| Formula | Space group | Case | Method | Remark | r2SCAN energy of H₂O fragments coadsorbed on neighboring sites [eV] |
|---|---|---|---|---|---|
| LiMgMnIn₁₂Al₂As₁₆ | Fmm2, #42 | (010) surface plane | DFT-r2SCAN | on the LiMgMnIn2As4 side of (010), O next to Li and Mg, H to As | -1.58 |
| Ba3Sn2RuO9 | P4/mmm | (001) surface | DFT-r2SCAN | on the SnO2 side of (001), O next to Sn, H to O | -1.10 |
| Nb₂SiB₂ | Pmmn, #59 | (001) surface plane | DFT-r2SCAN | on (001), next to Si | -1.38 |
| manganese mononitride | P6₃/mmc, #194 | (101̄0) surface plane | DFT-r2SCAN | on (10−10), O next to Mn, H to N | -1.33 |
| half-Heusler MgCuSb | F4̄3m, #216 | (110) surface plane | DFT-r2SCAN | on (110), O next to Cu and Mg, H to Sb | -1.23 |
| Ti₃Ag₂B₄ | P3̄m1, #164 | (0001) surface plane | DFT-r2SCAN | on (0001), O next to Ag, H to Ag and Ti | 0.57 |
| MgIr₃Ge₂ | Pnma, #62 | (001) surface plane | DFT-r2SCAN | on (001), O next to Ge and Mg, H to Ir | -0.91 |
| Nb₃C₂As | P6₃/mmc, #194 | (0001) surface plane | DFT-r2SCAN | on (0001), O next to Nb, H to As and Nb | -1.22 |
| In₃₁Bi₂₉O | Cm, #8 | (001) surface plane | DFT-r2SCAN | on the InBi14 side of (001), O next to In, H to O | -0.68 |
| Co₂Ni₂Pt₅ | I4/mmm, #139 | (109) surface plane | DFT-r2SCAN | on (109), O next to Co and Pt, H to Pt | -0.72 |